DFT results

| formula | space group | system | functional | remark | result |
|---|---|---|---|---|---|
| N1 Ti1 | No. 225 | one I atom captured by the N monovacancy, 6 Ti and 12 N around the iodine atom | PBEsol on rescaled r2SCAN geometries | not checked against measurements; the small cell strains the interstitial, raising its energy; the small cell strains the trapped impurity, raising its energy | Eb of interstitial I to the vacancy (no ZPE, Eb > 0 for attraction) 6.25 eV; I–vacancy binding energy (relative to interstitial I, positive for attraction, with r2SCAN ZPE correction) 6.25 eV |
| Ir | Fm-3m | I trapped at a vacancy, I next to 12 Ir | PBEsol on rescaled r2SCAN geometries | not checked against measurements; the small cell strains the interstitial, raising its energy | Eb of interstitial I to the vacancy (no ZPE, Eb > 0 for attraction) 10.29 eV; I–vacancy binding energy (relative to interstitial I, positive for attraction, with r2SCAN ZPE correction) 10.32 eV |
| Al3 Sc1 | No. 221 | one I atom captured by the Sc monovacancy, I coordinated by 3 Sc and 9 Al, one Al displaced from its lattice site onto the Sc sublattice | r2SCAN meta-GGA | not checked against measurements; the small cell strains the interstitial, raising its energy | Eb of interstitial I to the vacancy (no ZPE, Eb > 0 for attraction) 2.44 eV; Eb of interstitial I to the vacancy (with ZPE, Eb > 0 for attraction) 2.44 eV |
| Cu | No. 225 | bound vacancy–iodine pair, I at a site neighboring 12 Cu | r2SCAN meta-GGA | not checked against measurements; the small cell strains the interstitial, raising its energy | Eb of interstitial I to the vacancy (no ZPE, Eb > 0 for attraction) 4.49 eV; Eb of interstitial I to the vacancy (with ZPE, Eb > 0 for attraction) 4.49 eV |